First-principles data

fully strained Si<sub>0.5</sub>Ge<sub>0.5</sub> on Si(001), Si vacancy (charge -1; spin moment 1 μB; 7.7 Å into the Si0.5Ge0.5 from the interface; nearest its centre are Ge at 2.0 Å, Si at 2.0 Å and Ge at 2.1 Å) in a stack by PBEsol on HSE06 geometries (remark: atoms' shifts narrowly missed their lab check; one small model of the interface) → initial-state Ge 2p binding-energy shift caused by the defect (one atom 3.7 Å from the defect's centre) -0.17 eV, initial-state Si 2p binding-energy shift caused by the defect (one atom 3.7 Å from the defect's centre) -0.13 eV, initial-state Si 2p binding-energy shift caused by the defect (one atom 3.8 Å from the defect's centre) -0.25 eV, initial-state Ge 2p binding-energy shift caused by the defect (one atom 3.8 Å from the defect's centre) -0.23 eV, initial-state Si 2p binding-energy shift caused by the defect (mean over 3 atoms 3.9 Å from the defect's centre, the lower in value of 2 sorts there) -0.32 eV, initial-state Si 2p binding-energy shift caused by the defect (mean over 2 atoms 3.9 Å from the defect's centre, the higher in value of 2 sorts there) -0.24 eV